Simulation summary

Crystal	Symmetry	Case	Theory	Remark	Result
Hf$_{2}$ZrSi$_{3}$O$_{12}$	P1	-	SevenNet-l3i5+D3(BJ) (machine-learned potential)	-	formation energy per atom -3.01 eV/atom
vacancy-ordered double perovskite Cs2TeCl6	Fm-3m	+2% biaxial strain in the (001) plane	GGA-PBEsol	-	static dielectric constant κ 7.9
WVS2Te2	P3m1	+1.5% biaxial strain in the (0001) plane	DFT-LDA	-	N(E$_{F}$) 0.409 states/eV per atom; DOS spin polarization near E$_{F}$ -60.83 %; maximum spin magnetic moment on a single atom 0.559 μ_B
Pb2ZrTiO6	Pmm2	+1.2% biaxial strain in the (010) plane	PET-MAD-S 1.6 (machine-learned potential)	-	average volume per atom 14.0 Å³ per atom
molybdenum disulphide	-	two-dimensional crystal, biaxially strained in plane by -2.4%	REBO (force field)	-	lowest q = 0 optical phonon frequency ν$_{opt}$ (minus sign if imaginary) 282.0 1/cm
TaMoW$_{2}$	Pmmm	-	vdW-DF	-	average volume per atom 16.9 Å³ per atom
CuMgO2	P3m1	-	SevenNet-0 (machine-learned potential)	-	average volume per atom 11.9 Å³ per atom
CdI2-type hafnium diselenide	-	-	PBE+D3(BJ)	-	average volume per atom 24.2 Å³ per atom
SnSiO4	P-6m2	-	GGA-PBEsol	-	theoretical VBM–CBM gap 2.64 eV
MoAs	I41md	+1% biaxial strain in the (001) plane, other dimensions held	GGA-PBE	-	mean density of states in a window of roughly ±0.2 eV centred on E$_{F}$ 0.715 states/eV per atom; average electron speed at the Fermi level 3.396 10⁵ m/s
Li$_{2}$Zn$_{2}$PAs	R3m	-	AM05	-	average volume per atom 16.3 Å³ per atom
VCrN$_{2}$	P6$_{3}$/mmc	-	vdW-DF2	doubtful: it includes the strain energy of another functional's geometry	formation energy per atom -0.93 eV/atom